Computed values

At the DFT-PBE level, a (111) film of Ta (about 10 Å thick) shows a work function Φ of 3.8 eV.